We ran DFT (LDA) on monoclinic GeSiO₄ (space group P2, #3) (remark: doubtful) and found that its hole eff. mass (directional harmonic avg.) is 4.751 mₑ. We ran mBJ on tetragonal Pb₂TiSnO₆ (space group P4/mmm, #123) (remark: doubtful) and found that its hole eff. mass (directional harmonic avg.) is 0.609 mₑ. When trigonal In₃AlGa₂N₆ (space group P31m, #157) (under uniaxial strain of +3% in the [0001] direction) is calculated with DFT-PBE, the hole eff. mass (directional harmonic avg.) is 0.218 mₑ. We ran DFT (r2SCAN) on monoclinic GeSi₂O₆ (space group C2, #5) (biaxial ε_∥ = +2%, (001) plane) (remark: doubtful) and found that its hole eff. mass (directional harmonic avg.) is 3.304 mₑ. When HfZrO4 (space group Pmmn) (-3% biaxial strain in the (001) plane) is calculated with revTPSS, the hole eff. mass (directional harmonic avg.) is 1.071 mₑ. When a nanosheet of ScSbSeSTe (isotropic in-plane strain of -1%) is calculated with DFT-PBE, the hole eff. mass (directional harmonic avg.) is 0.221 mₑ, the total energy per atom referenced to zero strain is 1.810 meV per atom and the average in-plane stress (tensile positive) is -0.987 N/m. We ran DFT (r2SCAN) on trigonal Ga₂InP₃ (space group P3m1, #156) (biaxial ε_∥ = -1.5%, (0001) plane) and found that its hole eff. mass (directional harmonic avg.) is 0.251 mₑ. We ran WC on trigonal HgZn₃S₄ (space group P3m1, #156) and found that its hole eff. mass (directional harmonic avg.) is 0.494 mₑ.